DFT results

* Nb4SnC2P (P-6m2, #187): r2SCAN states at Fermi level with spin-orbit coupling 0.43 per eV per atom
* SrIrIn5 (P4/mmm): r2SCAN states at Fermi level with spin-orbit coupling 0.31 per eV per atom
* Ta-Nb-Pd compound Ta4Nb4Pd (I4/mmm, #139): r2SCAN states at Fermi level with spin-orbit coupling 0.78 per eV per atom
* Sr2PtSn (P21/m): r2SCAN states at Fermi level with spin-orbit coupling 0.24 per eV per atom
* lanthanum platinum silicide (La2PtSi2) (C2/m, #12): r2SCAN states at Fermi level with spin-orbit coupling 0.44 per eV per atom, cohesive energy with spin-orbit coupling 5.49 eV/atom
* Pd-Au-Sn compound PdAu8Sn2 (Immm, #71): r2SCAN states at Fermi level with spin-orbit coupling 0.36 per eV per atom
* MgGa4Sn (P-1): r2SCAN states at Fermi level with spin-orbit coupling 0.31 per eV per atom
* L10 CrPt (P4/mmm): r2SCAN states at Fermi level with spin-orbit coupling 0.54 per eV per atom, cohesive energy with spin-orbit coupling 4.78 eV/atom
* Ca-Au-Ga compound CaAu3Ga3 (P21/m, #11): r2SCAN states at Fermi level with spin-orbit coupling 0.36 per eV per atom
* titanium tantalum aluminum nitride (Ti4Ta2Al3N3) (C2/c, #15): r2SCAN states at Fermi level with spin-orbit coupling 0.30 per eV per atom, cohesive energy with spin-orbit coupling 6.02 eV/atom
* CuGe2Te4 (P-42m, #111): r2SCAN+rVV10 states at Fermi level with spin-orbit coupling 0.42 per eV per atom
* Ti-Os compound Ti5Os2 (R-3m, #166): r2SCAN states at Fermi level with spin-orbit coupling 0.69 per eV per atom, cohesive energy with spin-orbit coupling 6.05 eV/atom
* ytterbium nickel arsenide (YbNi2As2) (I4/mmm, #139): r2SCAN states at Fermi level with spin-orbit coupling 0.81 per eV per atom
* CeSbOS2 (P21/m, #11): r2SCAN+rVV10 states at Fermi level with spin-orbit coupling 0.62 per eV per atom
* barium strontium bismuth oxide (Ba2Sr5Bi3O2) (I4/mmm, #139): r2SCAN+rVV10 states at Fermi level with spin-orbit coupling 0.35 per eV per atom
* lithium scandium plutonium chloride (LiScPuCl6) (P-31c, #163): r2SCAN+rVV10 states at Fermi level with spin-orbit coupling 0.59 per eV per atom
* Ti3Te2Se2 (C2/m, #12): r2SCAN states at Fermi level with spin-orbit coupling 0.43 per eV per atom
* Sc4SnC2Sb (P-6m2): r2SCAN states at Fermi level with spin-orbit coupling 0.40 per eV per atom
* Sc-V-Sn compound ScV6Sn4 (R-3m, #166): r2SCAN states at Fermi level with spin-orbit coupling 0.44 per eV per atom
* HfCuGa2 (Cmcm): r2SCAN states at Fermi level with spin-orbit coupling 0.43 per eV per atom
* Y-Pd-Sn compound YPdSn3 (Cmmm, #65): r2SCAN states at Fermi level with spin-orbit coupling 0.27 per eV per atom
* terbium gold silicide (TbAu2Si2) (I4/mmm, #139): r2SCAN states at Fermi level with spin-orbit coupling 0.23 per eV per atom
* Sr2CaPt2 (Immm): r2SCAN states at Fermi level with spin-orbit coupling 0.38 per eV per atom
* MnSbS2 (R-3m, #166): r2SCAN states at Fermi level with spin-orbit coupling 0.47 per eV per atom
* cesium sodium antimonide (Cs3Na2Sb4) (C2/m, #12): r2SCAN+rVV10 states at Fermi level with spin-orbit coupling 0.16 per eV per atom
* Ca2AuAl (P21/m): r2SCAN states at Fermi level with spin-orbit coupling 0.72 per eV per atom
* CaLa2PdPt2Sn3 (Amm2, #38): r2SCAN states at Fermi level with spin-orbit coupling 0.36 per eV per atom
* La-Pd-Pt compound La7PdPt4 (Cm, #8): r2SCAN states at Fermi level with spin-orbit coupling 0.77 per eV per atom
* PtSe2 (platinum diselenide) (Pnma, #62): r2SCAN states at Fermi level with spin-orbit coupling 0.04 per eV per atom
* Nb-W-Ga compound Nb6WGa (Pm-3, #200): r2SCAN states at Fermi level with spin-orbit coupling 0.67 per eV per atom
* La6PTe3S2 (C2/m): r2SCAN+rVV10 states at Fermi level with spin-orbit coupling 0.38 per eV per atom
* Hf-Pt-Cu compound HfPtCu (Cmcm, #63): r2SCAN states at Fermi level with spin-orbit coupling 0.35 per eV per atom, cohesive energy with spin-orbit coupling 5.85 eV/atom